Computed values

five-coordinate site of GaF3(01-12), reaction Ga(acnac)* + 2 F* → Ga vacancy + GaF2(acnac)(g) (acnac = 4-iminopent-2-en-2-olate) at a top Ga atom (originally bonded to 5 F), surface unit cell of 2.01 nm²; rev-vdW-DF2//r2SCAN+rVV10 (remark: not checked against measurements); energy cost of releasing the etch product from the surface into the gas phase: 3.91 eV
fluorinated beta-Ga2O3(010), 11.6 F/nm², reaction Ga(tfac)3* → Ga vacancy + Ga(tfac)3(g) (tfac = trifluoroacetylacetonate) at a top Ga atom (originally bonded to 3 F and 2 O), surface unit cell of 1.37 nm²; HSE06-D3(BJ)//r2SCAN+rVV10 (remark: not checked against measurements; a state may be metastable; crowded by its periodic images; the surface is metastable, as it has a lower form); energy cost of releasing the etch product from the surface into the gas phase: 3.13 eV
m-ZrO2(-111) fluorinated to 18.0 F per nm², reaction Zr(acac)* + 3 F* → Zr vacancy + ZrF3(acac)(g) at a top Zr atom (originally bonded to 6 F; already out on the surface, 6.4 Å from its lattice site), on a reconstructed surface, cell area 1.33 nm²; RPBE//r2SCAN+rVV10 (remark: not checked against measurements; includes a rearrangement of the surface; the surface has many rebuilt forms, and lower ones may exist; the surface is metastable, as it has a lower form); energy cost of releasing the etch product from the surface into the gas phase: 0.49 eV
SnF4(001), reaction Sn(OH)* + 3 F* → Sn vacancy + SnF3(OH)(g) at a top Sn atom (originally bonded to 6 F), 1.65 nm² cell; ωB97M-V//r2SCAN+rVV10 (remark: not checked against measurements); energy cost of releasing the etch product from the surface into the gas phase: 4.49 eV
InF3(01-12), reaction In(CF3COO)* + 2 F* → In vacancy + InF2(CF3COO)(g) at a top In atom (originally bonded to 6 F), surface unit cell of 1.17 nm²; r2SCAN+rVV10 (remark: not checked against measurements); energy cost of releasing the etch product from the surface into the gas phase: 5.20 eV
clean In2O3(111) slab with the bixbyite structure, reaction InCl3(CO)* + 3 H* (on O) → In vacancy holding 3 H + InCl3(CO)(g) at a top In atom (originally bonded to 5 O), surface unit cell of 1.78 nm²; RPBE//r2SCAN+rVV10 (remark: not checked against measurements; a state may be metastable; the last uptake includes an O atom's return to its site); energy cost of releasing the etch product from the surface into the gas phase: 0.90 eV
anatase TiO2(101) fluorinated to 10.3 F per nm², reaction Ti(NMe2)2* + 2 F* → Ti vacancy + TiF2(NMe2)2(g) at a top Ti atom (originally bonded to 4 O and 2 F), surface unit cell of 1.16 nm²; RPBE//r2SCAN+rVV10 (remark: not checked against measurements; a state may be metastable); energy cost of releasing the etch product from the surface into the gas phase: 0.14 eV
HfF4(-111), reaction Hf(NMe2)2* + 2 F* → Hf vacancy + HfF2(NMe2)2(g) at a top Hf atom (originally bonded to 6 F), surface unit cell of 1.78 nm²; RPBE//r2SCAN+rVV10 (remark: not checked against measurements; a state may be metastable); energy cost of releasing the etch product from the surface into the gas phase: 1.08 eV
NiF2(110), reaction Ni(NH3)* + 2 F* → Ni vacancy + NiF2(NH3)(g) at a top Ni atom (originally bonded to 5 F), surface unit cell of 1.20 nm²; RPBE//r2SCAN+rVV10 (remark: not checked against measurements); energy cost of releasing the etch product from the surface into the gas phase: 3.03 eV
five-coordinate site of ScF3(100), reaction Sc(tfac)2* + F* → Sc vacancy + ScF(tfac)2(g) (tfac = trifluoroacetylacetonate) at a top Sc atom (originally bonded to 5 F), surface unit cell of 1.62 nm²; HSE06-D3(BJ)//r2SCAN+rVV10 (remark: not checked against measurements; a state may be metastable; includes a rearrangement of the surface; the vacancy's form may be peculiar to r2SCAN+rVV10); energy cost of releasing the etch product from the surface into the gas phase: 4.91 eV
CaF2(111), reaction Ca(HCOO)* + F* → Ca vacancy + CaF(HCOO)(g) at a top Ca atom (originally bonded to 7 F), surface unit cell of 1.52 nm²; HSE06-D3(BJ)//r2SCAN+rVV10 (remark: not checked against measurements); energy cost of releasing the etch product from the surface into the gas phase: 5.93 eV
amorphous ZrF4 model, reaction Zr(NMe2)* + 3 F* → Zr vacancy + ZrF3(NMe2)(g) at a top Zr atom (originally bonded to 6 F), surface unit cell of 1.39 nm²; ωB97M-V//r2SCAN+rVV10 (remark: not checked against measurements; one site of one small amorphous model); energy cost of releasing the etch product from the surface into the gas phase: 3.37 eV
LaCl3(10-10), reaction La(Me2amd)3* → La vacancy + La(Me2amd)3(g) (Me2amd = N,N'-dimethylacetamidinate) at a top La atom (originally bonded to 8 Cl), 1.96 nm² cell; RPBE//r2SCAN+rVV10 (remark: not checked against measurements; a state may be metastable); energy cost of releasing the etch product from the surface into the gas phase: -0.25 eV
6-fold site of α-AlF3(01-12), reaction Al(PMe3)2* + 3 F* → Al vacancy + AlF3(PMe3)2(g) at a top Al atom (originally bonded to 6 F), surface unit cell of 1.92 nm²; HSE06-D3(BJ)//r2SCAN+rVV10 (remark: not checked against measurements; a state may be metastable); energy cost of releasing the etch product from the surface into the gas phase: 4.18 eV
CuCl(110), reaction CuH* → Cu vacancy + CuH(g) at a top Cu atom (originally bonded to 3 Cl), surface unit cell of 1.60 nm²; rev-vdW-DF2//r2SCAN+rVV10 (remark: not checked against measurements; the whole slab distorted, so it may not be the real surface); energy cost of releasing the etch product from the surface into the gas phase: 3.02 eV
bixbyite-structure Y2O3(111) fluorinated to 3.1 F per nm², reaction Y(NMe2)3* → Y vacancy + Y(NMe2)3(g) at a top Y atom (originally bonded to 3 O and 3 F), surface unit cell of 1.94 nm²; rev-vdW-DF2//r2SCAN+rVV10 (remark: not checked against measurements; a state may be metastable); energy cost of releasing the etch product from the surface into the gas phase: 5.69 eV